Simulation summary

GGA-PBEsol gives Mg3PbSe4 (I-42m) (remark: doubtful) a CBM effective mass of 0.48 mₑ. r²SCAN predicts that Be3Zn3TeSe5 (No. 8) (remark: doubtful) has a CBM effective mass of 0.36 mₑ. r²SCAN gives CaSrMgMoO6 (No. 216) a CBM effective mass of 1.10 mₑ. r²SCAN+D3(BJ)-ATM predicts that YHfTaO6 (No. 102) has a CBM effective mass of 1.72 mₑ. r²SCAN predicts that Ba3HfTi2O9 (No. 164) has a CBM effective mass of 0.70 mₑ. r²SCAN predicts that CsRb2TlCl4 (No. 10) has a CBM effective mass of 0.70 mₑ. BLYP gives ordered Sc0.25In0.375Ga0.375N (No. 156) a CBM effective mass of 0.18 mₑ. MS-B86bl predicts that LiKSSe4 (I-4) has a CBM effective mass of 6.72 mₑ. GGA-PBEsol gives PbPo (No. 216) (remark: doubtful: the gap is so narrow that the bands may be inverted) a CBM effective mass of 0.51 mₑ. r²SCAN gives ordered Mg0.25Hg0.25Zn0.5Te (No. 156) a CBM effective mass of 0.10 mₑ. HSE gives CaAlSnH (No. 156) a CBM effective mass of 0.21 mₑ. LDA gives SiGe3S6Se2 (P1) a CBM effective mass of 0.73 mₑ.